Simulation summary

PdPt3Si8 (Pm-3m, No. 221) by SevenNet-l3i5 (machine-learned potential) -> formation energy per atom -0.4 eV atom⁻¹
BaMgNi5P2 (P4/mmm, No. 123) by r2SCAN meta-GGA -> calculated band gap 0.0 eV
FH7Lu8O8 (R3m, No. 160), at 20 GPa by HLE16 -> calculated minimum direct band gap 4.405 eV
NiO (R-3m), -0.75% uniaxial strain along [1-100] by PBEsol+SOC -> magnetic moment 0.0 Bohr magnetons per atom
CSi4 (Imm2), +4.5% biaxial strain in the (001) plane, other dimensions held by PET-MAD-S 1.6 (machine-learned potential) -> strain energy 47.35 meV/atom, mean in-plane stress (negative in compression) 10.01 GPa
Na2CoSe2 (Ibam), spins parallel by DFT (PBEsol) -> largest single-site spin moment (m_max) 2.023 μ_B
Al4Bi3N (Amm2, No. 38), at 4 GPa by r2SCAN meta-GGA -> volume 21 Å³ per atom
Al3Co (P63/mmc, No. 194), +1.5% uniaxial strain along [0001] by r2SCAN meta-GGA -> volume 14 Å³ per atom
CaCl6In2Sr (R3, No. 146) by HSE06 hybrid DFT -> calculated band gap 4.7 eV
CoPt3Al12 (P4/mmm), -2.25% biaxial strain in the (001) plane, other dimensions held by r2SCAN meta-GGA (remark: doubtful) -> strain energy 16.79 meV/atom
Al3Co4Ti (P4/mmm, No. 123) by PET-OMat-S (machine-learned potential) (remark: without LO-TO splitting) -> highest optical phonon frequency at Γ 390 1/cm
TaNbCo2Al4 (P-4m2) by DFT (PBEsol) -> formation energy per atom -0.2 eV atom⁻¹
Al2BInN4 (Cm, No. 8) by r2SCAN meta-GGA -> volume 11 Å³ per atom
HgMg2SSe3Zn (Cm, No. 8), at 3 GPa by HSE06 hybrid DFT -> calculated minimum direct band gap 2.392 eV, directionally averaged hole effective mass (harmonic mean) 0.399 m_0
Sc6FeAg2 (Amm2), +1.6% biaxial strain in the (010) plane by DFT (PBEsol) -> unit-cell parameter a 3.550 Å, lattice constant b 13.51 Å, unit-cell parameter c 7.589 Å, D_calc 4.939 g/cm³, nearest-neighbor distance averaged over all atoms 2.741 Å, shortest Fe–neighbor distance in the first coordination shell 2.523 Å
GePtSiTi2 (I4/m, No. 87) by r²SCAN+SOC (remark: doubtful: it includes the strain energy of another functional's geometry) -> formation energy per atom -0.8 eV atom⁻¹